Simulation summary

Formula & System & Theory & Remark & Result \\
\hline
non-crystalline In–Ga–Zn oxide with [In]:[Ga]:[Zn] = 3:2:1 & In atom (bonded to 5 O; 3.73 Å from the defect) at an O vacancy (charge +2; the missing O was bonded to 2 In, 1 Ga and 1 Zn; nearest metals In at 2.3 Å, In at 2.3 Å, Ga at 2.3 Å, Zn at 2.4 Å and Ga at 3.6 Å) & DFT-r2SCAN & such values missed their lab check, which had only other elements; a learned potential made the glass; includes a lasting rearrangement of the glass & C_Q(¹¹⁵In) -263 MHz; asymmetry parameter η of the electric field gradient tensor 0.78 \\
amorphous In$_2$O$_3$ & In atom (bonded to 6 O; 3.16 Å from the defect) at an O vacancy holding two H (charge +2; as one H on metal and a hydroxyl; the missing O was bonded to 3 In; nearest metals In at 2.2 Å, In at 2.3 Å, In at 2.4 Å, In at 3.2 Å and In at 3.2 Å) & HSE06 on r²SCAN geometries & such values missed their lab check, which had only other elements; a learned potential made the glass & C_Q(¹¹⁵In) -75 MHz \\
non-crystalline In–Ga–Zn oxide with [In]:[Ga]:[Zn] = 1:3:2 & In atom (neighbours O at 2.09, 2.09, 2.14, 2.18 and 2.21 Å; nearest metal Ga at 3.25 Å; 2.48 Å from the defect) at interstitial H (charge +1; as a hydroxyl; nearest metals Zn at 2.4 Å, In at 2.5 Å, Zn at 2.6 Å, Ga at 2.8 Å and Zn at 3.5 Å) & DFT-r2SCAN & such values missed their lab check, which had only other elements; a learned potential made the glass & C_Q(¹¹⁵In) 227 MHz; asymmetry parameter η of the electric field gradient tensor 0.08 \\
amorphous In-Ga-Zn oxide (In:Ga:Zn = 1:4:1) & In atom (bonded to 6 O; 3.68 Å from the defect) at an O vacancy holding one H (charge +1; as H on metal; the missing O was bonded to 2 Ga and 1 Zn; nearest metals Ga at 1.9 Å, Ga at 1.9 Å, Zn at 2.3 Å, Zn at 3.6 Å and Zn at 3.7 Å) & LAK on r²SCAN geometries & such values missed their lab check, which had only other elements; a learned potential made the glass & C_Q(¹¹⁵In) -94 MHz \\
amorphous In-Ga-Zn oxide (In:Ga:Zn = 5:1:3) & In atom (bonded to 5 O; 2.57 Å from the defect) at interstitial H (charge -1; as a hydroxyl; nearest metals Zn at 2.6 Å, Zn at 2.6 Å, In at 2.6 Å, In at 2.6 Å and Ga at 2.7 Å) & DFT-r2SCAN & such values missed their lab check, which had only other elements; a learned potential made the glass; metals trap two of the electrons, and in HSE06 such forms are almost never as stable as charge +1; includes a lasting rearrangement of the glass; the sign means little, as η is near 1 & C_Q(¹¹⁵In) 169 MHz; asymmetry parameter η of the electric field gradient tensor 0.93 \\
amorphous InZnO_x (In/Zn = 1/3) & In atom (bonded to 6 O; 2.95 Å from the defect) at interstitial H (charge +1; as a hydroxyl; nearest metals Zn at 2.4 Å, Zn at 2.4 Å, Zn at 2.6 Å, In at 2.6 Å and In at 2.9 Å) & HSE06 on r²SCAN geometries & such values missed their lab check, which had only other elements; a learned potential made the glass & C_Q(¹¹⁵In) 305 MHz \\
amorphous InGaO_x (In/Ga = 1/1) & In atom (neighbours O at 2.08, 2.15, 2.16, 2.22 and 2.44 Å; H at 1.82 Å; nearest metal Ga at 3.03 Å; 1.82 Å from the defect) at an O vacancy holding one H (charge -1; as H on metal; the missing O was bonded to 3 In and 1 Ga; nearest metals In at 1.6 Å, Ga at 1.7 Å, In at 2.4 Å, In at 2.4 Å and Ga at 3.6 Å) & LAK on r²SCAN geometries & such values missed their lab check, which had only other elements; a learned potential made the glass; metals trap two of the electrons, and in HSE06 such forms are almost never as stable as charge +1 & C_Q(¹¹⁵In) -294 MHz; asymmetry parameter η of the electric field gradient tensor 0.59 \\
amorphous InGaZnO4 & In atom (bonded to 6 O; 3.64 Å from the defect) at an O vacancy holding one H (charge -1; as H on metal; the missing O was bonded to 1 In and 2 Ga; nearest metals Ga at 1.7 Å, Ga at 1.8 Å, In at 2.4 Å, Zn at 2.8 Å and Zn at 3.2 Å) & LAK on r²SCAN geometries & such values missed their lab check, which had only other elements; a learned potential made the glass; metals trap two of the electrons, and in HSE06 such forms are almost never as stable as charge +1 & C_Q(¹¹⁵In) -130 MHz \\
amorphous InGaO_x (In/Ga = 1/2) & In atom (with a share of the trapped electrons; neighbours O at 2.10, 2.10 and 2.19 Å; nearest metal Ga at 2.67 Å; 1.67 Å from the defect) at an O vacancy (charge 0; the missing O was bonded to 1 In and 2 Ga; nearest metals In at 1.7 Å, Ga at 1.8 Å, Ga at 2.8 Å, Ga at 3.1 Å and In at 3.3 Å) & LAK on r²SCAN geometries & such values missed their lab check, which had only other elements; a learned potential made the glass; includes a lasting rearrangement of the glass & C_Q(¹¹⁵In) -346 MHz; asymmetry parameter η of the electric field gradient tensor 0.82 \\
amorphous InZnO_x (In/Zn = 2/1) & In atom (neighbours O at 2.05, 2.09, 2.18, 2.29 and 2.34 Å; nearest metal In at 3.20 Å; 2.47 Å from the defect) at an O vacancy (charge +2; the missing O was bonded to 4 In and 1 Zn; nearest metals In at 2.3 Å, In at 2.3 Å, Zn at 2.4 Å, In at 2.4 Å and In at 2.5 Å) & LAK on r²SCAN geometries & such values missed their lab check, which had only other elements; a learned potential made the glass & C_Q(¹¹⁵In) -292 MHz; asymmetry parameter η of the electric field gradient tensor 0.66 \\
non-crystalline In–Ga–Zn oxide with [In]:[Ga]:[Zn] = 4:1:1 & In atom (bonded to 5 O at 2.08 to 2.22 Å), sample 7, generated by quenching, no defect introduced & DFT-r2SCAN & such values missed their lab check, which had only other elements; a learned potential made the glass & C_Q(¹¹⁵In) -163 MHz; asymmetry parameter η of the electric field gradient tensor 0.74 \\
non-crystalline In–Ga–Zn oxide with [In]:[Ga]:[Zn] = 3:1:1 & In atom (bonded to 6 O at 2.07 to 2.64 Å), sample 8, generated by quenching, no defect introduced & HSE06 on r²SCAN geometries & such values missed their lab check, which had only other elements; a learned potential made the glass & C_Q(¹¹⁵In) 224 MHz \\